Calculations on Au2HgSiSe4 (I-42m) with vdW-DF2 (remark: without LO-TO splitting) yield a highest zone-center phonon frequency of 318 cm-1.

With N12, we obtain for SrCaMgH6 (P3m1) (remark: without LO-TO splitting) a highest zone-center phonon frequency of 1349 cm-1.

Calculations on MnCo3 (P-6m2) with DFT-r2SCAN (remark: doubtful; without LO-TO splitting) yield a highest zone-center phonon frequency of 295 cm-1.

Calculations on Hg3Zn4S3Te4 (R3m) with PET-OMat-S (machine-learned potential) (remark: without LO-TO splitting) yield a highest zone-center phonon frequency of 301 cm-1.

With Stillinger-Weber (force field), we obtain for ordered Hg0.2Cd0.8Se0.4Te0.6 (R3m) (remark: without LO-TO splitting) a highest zone-center phonon frequency of 242 cm-1.

With DFT-PBEsol, we obtain for TaVCo6 (Pmm2) (remark: without LO-TO splitting) a highest zone-center phonon frequency of 290 cm-1.

Calculations on NbCo4Ga3 (I4/mmm) with PET-OMat-S (machine-learned potential) (remark: without LO-TO splitting) yield a highest zone-center phonon frequency of 254 cm-1.

With DFT-PBEsol, we obtain for La2WO6 (Pmn21) (under biaxial strain of -2.25% in the (001) plane) (remark: without LO-TO splitting) a highest zone-center phonon frequency of 885 cm-1.

With MACE-MPA-0 (machine-learned potential), we obtain for Co2CuPtTi2Si6 (Pm) (remark: without LO-TO splitting) a highest zone-center phonon frequency of 395 cm-1.

Calculations on Al3Cu4 (I4/mmm) with DFT-PBEsol (remark: without LO-TO splitting) yield a highest zone-center phonon frequency of 374 cm-1.

Calculations on Sc2TaN3O (Immm) with DFT-PBEsol (remark: without LO-TO splitting) yield a highest zone-center phonon frequency of 825 cm-1.

Calculations on Cd8SeTe7 (Pmm2) with Stillinger-Weber (force field) (remark: without LO-TO splitting) yield a highest zone-center phonon frequency of 230 cm-1.

With rigid-ion Morse (force field), we obtain for zinc metasilicate (Cmcm) (remark: without LO-TO splitting) a highest zone-center phonon frequency of 939 cm-1.

Calculations on Ca4SiGe3 (Cm) with DFT-PBEsol (remark: without LO-TO splitting) yield a highest zone-center phonon frequency of 303 cm-1.

With DFT-PBEsol, we obtain for Na3PuO4 (Fmmm) (under biaxial strain of +1.2% in the (001) plane) (remark: without LO-TO splitting) a highest zone-center phonon frequency of 595 cm-1.

With HISS, we obtain for HfAuSi2 (P4/nmm) (remark: without LO-TO splitting) a highest zone-center phonon frequency of 310 cm-1.

Calculations on CaMgSb (I4/mmm) with PET-OMat-S (machine-learned potential) (remark: without LO-TO splitting) yield a highest zone-center phonon frequency of 232 cm-1.

Calculations on PbSn4S2Te3 (I4/mmm) with PET-MAD-S 1.6 (machine-learned potential) (remark: without LO-TO splitting) yield a highest zone-center phonon frequency of 193 cm-1.

Calculations on FePt6Pd (P4/mmm) with EAM (force field) (remark: without LO-TO splitting) yield a highest zone-center phonon frequency of 198 cm-1.

With DFT-PBEsol, we obtain for ordered In0.5Al0.5Sb (R3m) (remark: without LO-TO splitting) a highest zone-center phonon frequency of 307 cm-1.

With DFT-PBEsol, we obtain for Mg2TaSe3 (P-3m1) (remark: without LO-TO splitting) a highest zone-center phonon frequency of 319 cm-1.

With BEEF-vdW, we obtain for NaLuTe2 (P63/mmc) (remark: without LO-TO splitting) a highest zone-center phonon frequency of 226 cm-1.

With DFT-PBEsol, we obtain for Ta2AgCo3Ni2 (Cmmm) (remark: without LO-TO splitting) a highest zone-center phonon frequency of 279 cm-1.

Calculations on YTaN2O (Pmc21) with MACE-MPA-0 (machine-learned potential) (remark: without LO-TO splitting) yield a highest zone-center phonon frequency of 737 cm-1.